Simulation summary

Crystal	Symmetry	System	Theory	Remark	Result	experiment
lanthanum gallium aluminum oxide (LaGaAl2O6)	P-1	-	SCAN	doubtful: it includes the strain energy of another functional's geometry	energy relative to the composition-weighted average of LaAlO3 and GaAlO3 in their P21/m forms 12.34 meV atom⁻¹	-
VMo3	Immm	(010) surface, 4.4 Å film	DFT-PBEsol	-	surface energy σ 3.1 J m⁻²	-
PSi	R3m	free-standing 2D crystal, N = 4 layers	r2SCAN+D3(BJ)	doubtful	electron affinity (EA) 4.6 eV	-
lithium uranium iron phosphide (LiUFe4P4)	Cmmm	-	PBEsol+SOC	-	electronic density of states near the Fermi level (within about 0.4 eV) 0.853 states/eV per atom; energy relative to the composition-weighted average of UFe2P2 and LiFe2P2 in their I4/mmm forms -7.882 meV atom⁻¹	-
barium tin oxide (BaSnO3)	R-3	(11-20) face, 11.4 Å thin film	AM05	-	electron affinity (EA) 2.5 eV	BaSnO3 (Pm-3m): electron affinity = 3.91 eV
calcium bismuth sulfide (CaBi2S4)	-	neutral vacant sulfur site (6-fold site) in a sheet, periodic cell with 28 atoms	hybrid DFT (HSE06)	doubtful	electron affinity (EA) 5.1 eV	-
InS2Te	R-3m	-	hybrid DFT (HSE06)	-	electronic density of states near the Fermi level (within about 0.2 eV) 0.297 states/eV per atom; mean Fermi velocity ⟨vF⟩ 6.113 10⁵ m/s	-
intermetallic Nb7Rh	R-3m	-	HSEsol	-	electronic density of states near the Fermi level (within about 0.4 eV) 0.709 states/eV per atom	-